Simulation summary

Within rev-vdW-DF2, ordered GeSe0.75S0.25 (P-1) is found to have a formation energy from the elements of -0.28 eV/atom.
Within DFT-r2SCAN, TiNbB4 (P6/mmm) is found to have a formation energy from the elements of -0.95 eV/atom.
Within DFT-PBE, In2GaAlO4 (P-6m2) is found to have a formation energy from the elements of -1.77 eV/atom.
ordered In0.4Ga0.6N (C2) was studied in PBE+D3, where its formation energy from the elements equals -0.40 eV/atom.